## O⁻ + ReCl2⁺ ion-pair channel of gas-phase ReOCl2 under electron impact
CCSD(T)//ωB97X-D3(BJ) results
remark: not checked against measurements; some of this molecule's thresholds have a large triples correction
thermodynamic energy threshold E_thr at 0 K: 14.05 eV

## amorphous phase of In-Ga-Zn-O with 2:1:1 cation stoichiometry, In atom (bonded to 5 O; 3.72 Å from the defect) at an O vacancy (charge 0; the missing O was bonded to 2 In and 1 Ga; nearest metals Ga at 1.6 Å, In at 1.9 Å, In at 2.6 Å, Zn at 2.7 Å and Zn at 2.9 Å)
LAK on r²SCAN geometries results
remark: such values missed their lab check, which had only other elements; a learned potential made the glass
¹¹⁵In quadrupolar coupling constant C_Q: -262 MHz

## amorphous Al2O3 with 7.2×10¹⁴ OH/cm², reaction [C5H7O2]* + MoO2Cl2 → Cl* + [C5H7O2]MoO2Cl* at a full inhibitor layer of acetylacetone (enol) (bound by Hacac + OH* → C5H7O2* + H2O; 3.6 per nm²), less one molecule per cell,, surface cell area 1.11 nm²
r²SCAN+rVV10 results
remark: not checked against measurements; a surface atom is drawn up, over an unknown barrier; one patch of a glass that a learned potential made; the slab has a lower form
reaction energy to the adsorbed products, relative to the separated reactants: -0.36 eV

## vacancy-compensated Zn-doped Hf0.5Zr0.5O2 (monoclinic, P21/c) with 3.12% Zn on cation sites and 1.56% vacancies on O sites, Zr16Hf15ZnO63 SQS supercell, one configuration, matched to the polar phase's (001) plane at 0% biaxial strain, own lowest-energy orientation
GGA-PBEsol results
remark: not checked against measurements
orientationally averaged static dielectric constant, clamped cell: 19.3
static permittivity normal to the film at fixed strain, with its long axis along the film's normal and its twofold axis in the film's plane: 16.3
⟨ε∞⟩: 5.11
smallest principal component of the clamped static dielectric tensor: 16.0
intermediate principal value of the clamped static dielectric tensor: 20.8
maximum principal static dielectric constant, strain-clamped: 21.2

## MoSi2 (C11b), (112)[1-10] symmetric tilt GB, W on Si site, solute coverage of one atom per 0.82 nm²
r²SCAN results
remark: not checked against measurements
Rice-Wang strengthening energy per solute atom (positive = strengthening, negative = embrittling), solute left at its as-cleaved site: 0.25 eV
Δ(2γ_int), solute left at its as-cleaved site: 0.05 J m-2
segregation energy at the free surface without solute redistribution after cleavage, zero at a substitutional site in bulk MoSi2 (negative = segregates): -2.27 eV

## a-InGaZnO4 cooled at a rate of 270 × 10¹² K/s, O atom (bonded to 3 In, 1 Ga and 1 Zn; to 2 In, 1 Ga and 1 Zn without the defect; 3.11 Å from the defect) at an O vacancy holding two H (charge 0; as two H on metals; the missing O was bonded to 1 In, 1 Ga and 2 Zn; nearest metals Ga at 1.9 Å, Zn at 2.1 Å, Zn at 3.1 Å, In at 3.3 Å and In at 3.4 Å)
LAK on r²SCAN geometries results
remark: such values missed their lab check; a learned potential made the glass; includes a lasting rearrangement of the glass; the sign means little, as η is near 1
NQCC C_Q for ¹⁷O: 1.26 MHz

## HF* on m-ZrO2(001) fluorinated with 7.5 bridging F per nm², coverage 0.93 per nm², reacted: split into F (on Zr) and H (on O), 1 F-H bond opened
HSE06-D3//r²SCAN+rVV10 results
remark: not checked against measurements
reactive chemisorption energy, gas-phase reference (negative = exothermic): -1.41 eV

## Si3Ge (P-4m2) with B on 12.5% of the Ge sites (1.5×10²¹ cm⁻³), ordered alloy, periodic array of neutral dopants, at the undoped r2SCAN lattice, no spin-orbit coupling
r²SCAN results
remark: not checked against measurements
Fermi-surface band velocity as a fraction of the undoped band's, corrected for folding by the dopant superlattice: 0.99
spectral weight of the unfolded band at the Fermi surface: 97 %
proportion of the band's wavefunction weight on B sites at E = EF: 3.1 %
Fermi-surface band character from the original atom on the dopant site, before substitution: 4.2 %